SiBi3O7 (C222_1, no. 20) was studied in r2SCAN, where its enthalpy of formation equals -1.57 eV atom⁻¹.
Y4GaScN6 (C2/m, no. 12) was studied in r2SCAN, where its hole effective mass mh* harmonically averaged over directions equals 0.445 m_e.
Ru2IrO6 (P-3m1) (-0.8% biaxial strain in the (0001) plane) was studied in PBEsol+DMFT, where its highest long-lived on-site d-electron moment in the paramagnetic (PM) phase equals 0.088 Bohr magnetons, its largest unscreened (instantaneous) d-shell local moment equals 1.275 Bohr magnetons and its quasiparticle mass renormalization equals 1.068.
Within r2SCAN, a sheet of As5P (remark: doubtful: it relaxed to a cell whose proportions differ from the given one's by over 8%) is found to have an EA of 3.79 eV.